Crystal	Symmetry	Case	Functional	Volume [Å³/atom]
RuAl2	I4/mmm	+0.75% equibiaxial strain in (100)	HSE06	13.7